Computed values

compound & symmetry & method & remark & electron band mass [m₀] \\
\hline
Ga2Si4O11 & P-1 & rVV10 & - & 0.48 \\
SnZn$_2$Cs$_2$Te$_4$ & C2/m & r²SCAN+SOC & doubtful & 0.35 \\
AlScY$_2$N$_4$ & Pmmm & SCAN+rVV10 & - & 0.27 \\
LiSrBi & P4/nmm & PBEsol & doubtful & 0.14 \\